* HgMg2O3 (Cmcm): DFT (PBEsol) incompressibility 143 GPa
* Al3AsSb2 (P3m1): DFT-LDA incompressibility 61 GPa
* TiNi2Si2 (P4/mbm): DFT (PBEsol) incompressibility 187 GPa
* HgZnMgO3 (P2/m): CAM-B3LYP+SOC incompressibility 136 GPa
* CsMg4P3 (P4/mmm): MACE-MPA-0 (machine-learned potential) incompressibility 27 GPa
* Sc2GaAl3 (Pmm2): DFT (PBEsol) incompressibility 90 GPa
* ZrTaPt (P4/nmm): PET-OMat-S (machine-learned potential) incompressibility 150 GPa
* BeRb3KP2 (R3m): DFT (PBEsol) incompressibility 17 GPa
* ordered Hf0.25Zr0.75N (Pm-3m): PET-OMat-S (machine-learned potential) incompressibility 243 GPa
* Mg3Zn3S2Se4 (Cm): DFT (PBEsol) incompressibility 59 GPa
* ordered InSi0.5Ge0.5S3 (Cm): MACE-MPA-0+D3(BJ) (machine-learned potential) incompressibility 36 GPa
* NbTlBa2O6 (I4/m): HSE06 hybrid DFT incompressibility 143 GPa
* PbCd3Se4 (Pm-3m): DFT (PBEsol) incompressibility 65 GPa
* ZnAuCsTe2 (Cmme): MACE-MPA-0 (machine-learned potential) incompressibility 16 GPa
* Sn2Ir3CoSc6 (I4mm): r2SCAN meta-GGA incompressibility 106 GPa
* GaNiMg (I4mm): r2SCAN meta-GGA incompressibility 90 GPa
* TlCr2 (I4/mmm): HSE06 hybrid DFT incompressibility 171 GPa
* Ni7Al (I4/mmm): EAM (force field) incompressibility 177 GPa
* NiPrB2 (Amm2): MACE-MPA-0 (machine-learned potential) (remark: not the ground state; doubtful: it relaxed to a cell whose proportions differ from the given one's by over 8%) incompressibility 120 GPa
* ordered Cs0.5Rb0.5MgP (P4mm): PET-OMAD-S (machine-learned potential) incompressibility 24 GPa
* Zr2CO (R-3m): SevenNet-0 (machine-learned potential) incompressibility 197 GPa
* ordered Zn0.25Hg0.75S0.5Te0.5 (R3m): PET-MAD-S 1.6 (machine-learned potential) incompressibility 47 GPa
* ordered In0.25Al0.75As0.25Sb0.75 (R3m): PET-OMat-S (machine-learned potential) incompressibility 49 GPa
* Cd8S7O (P3m1): PET-MAD-S 1.6 (machine-learned potential) incompressibility 65 GPa